Rb2Zr(PO4)2 [P-3] was studied in r2SCAN shifted to the HSE06 gap, where its zero-frequency electronic refractive index equals 1.59, its optical permittivity ε_opt equals 2.53, its index of refraction at 589 nm equals 1.61, its long-wavelength birefringence equals 0.006, its birefringence value (Δn) at λ = 589 nm equals 0.007 and its νd equals 53.
Sr3Ni2In3 [#63] was studied in r²SCAN, where its unscreened Drude plasma energy equals 2.96 eV, its smallest principal value of unscreened ħω_p equals 1.41 eV, its lowest volume plasmon energy Ep equals 10.65 eV, its plasmonic quality factor −ε1/ε2 at 633 nm equals 0.36, its solar-weighted absorptance of an optically thick sample equals 39 % and its visible transmittance T_vis at a film thickness of 10 nm equals 36 %.
Within r2SCAN+rVV10, Cs3TlCe2S6 [C2/m] is found to have a mean Bader charge on cesium atoms of 0.79 e, a mean Bader charge on thallium atoms of 0.57 e, a mean Bader charge on cerium atoms of 1.96 e and a mean Bader charge on sulfur atoms of -1.14 e.
HfAu5 [Cmmm] was studied in r²SCAN, where its Fermi-level DOS projected onto Hf 5d orbitals (per eV per Hf atom) equals 1.05 and its Fermi-level DOS projected onto Au 5d orbitals (per eV per Au atom) equals 0.11.
RhPtZnIn [#216] was studied in r²SCAN, where its per-atom electron population of the occupied Rh(4d) states equals 8.6, its occupied Rh 4d band center relative to the Fermi level equals -2.47 eV, its per-atom electron population of the occupied Pt(5d) states equals 9.2, its occupied Pt 5d band center relative to the Fermi level equals -3.81 eV, its per-atom electron population of the occupied Zn(3d) states equals 10 and its occupied Zn 3d band center relative to the Fermi level equals -7.63 eV.
Within r²SCAN, Ba3YSn2O9 [#164] is found to have a magnetization of 0.051 T and a Fermi-level spin polarization of -90 %.
Within r²SCAN, Y3Rh2Ir7 [#166] is found to have a calculated electronic band gap of 0.00 eV.
TlPbInCl6 [#149] was studied in r2SCAN+rVV10, where its calculated electronic band gap equals 3.38 eV.
Ca5Ni2As [#140] was studied in r²SCAN, where its average interband ε₂ between 800 and 2500 nm equals 22.
Within r²SCAN, BaZnAl3 [#107] is found to have an E_f of -0.29 eV/atom.
PtSe2Br2 [#12] was studied in r2SCAN+rVV10, where its mh* (∥ b) equals 0.37 mₑ, its m* of holes at 3° from the c-axis equals 0.80 mₑ and its hole eff. mass (3° from bc-plane normal) equals 7.1 mₑ.
YPt2Ga2 [#139] was studied in r²SCAN, where its mean Bader atomic volume of yttrium equals 15.4 Å3, its mean Bader atomic volume of platinum equals 25.1 Å3 and its mean Bader atomic volume of gallium equals 13.6 Å3.
KInSbH [#160] was studied in r²SCAN, where its non-SOC r2SCAN band gap equals 1.28 eV.
C11H6Li2N6O [#46] was studied in r2SCAN+rVV10, where its E_f equals -0.07 eV/atom.
TlCdGeBr5 [#15] was studied in r2SCAN+rVV10, where its NN Cd–Br separation equals 2.60 angstrom, its NN Ge–Br separation equals 2.72 angstrom and its NN Tl–Br separation equals 3.23 angstrom.
C10H20N2O8 [Pc] was studied in HSE06, where its calculated minimum direct energy gap equals 6.53 eV and its calculated Eg^SOC equals 6.53 eV.